Computed values

Task: estimate the ωB97M-V//r2SCAN+rVV10 result for the reaction O-H* + Mn(iPr-amd)2 → O-Mn(iPr-amd)* + HiPr-amd (first ligand exchange; iPr-amd = N,N'-diisopropylacetamidinato) on hydroxylated α-cristobalite SiO2(101) with 4.9 single silanols per nm² (1.63 nm² cell) (remark: not checked against measurements).
Answer: adsorption energy before reaction (negative if bound) -1.33 eV